First-principles data

Crystal; System; Theory; Remark; Stacking energy relative to AbbA BaC [meV per unit cell]; van der Waals gap (distance between facing atomic planes) [Å]; Electrostatic potential offset between vacuum plateaus (top minus bottom) [mV]
antiparallel bilayer of SnS2 on GaS with its upper layer shifted 1/6 of the cell's long diagonal from AbbA AcB stacking; sites lettered from the bottom, anions in capitals, strained to a common lattice, AbbA BaC is at 1/3; r²SCAN+rVV10; not checked against measurements; 42.53; 3.514; -16.1